crystal & space group & system & theory & remark & result \\
\hline
In$_{6}$TiHfSc$_{4}$ & I4/mmm, tetragonal & +2.25% (001) biaxial strain & PBEsol & without LO-TO splitting & ω$_{max}$(Γ) 240 cm-1 \\
SnCaF$_{6}$ & P312, trigonal & - & GW (G₀W₀@PBE) & - & calculated E$_{g}$^dir 9.829 eV \\
Ni2CoGa & F-43m & - & MS2 & - & density of states within about 0.2 eV of the Fermi energy 0.796 states/eV per atom; mean magnitude of the group velocity on the Fermi surface 3.849 10⁵ m/s; degree of spin polarisation around E$_{F}$ -51.05 %; largest atomic spin magnetic moment 1.659 μB \\
TaNi2Ag & P4/mmm & - & HSE06 & without LO-TO splitting & ω$_{max}$(Γ) 217 cm-1 \\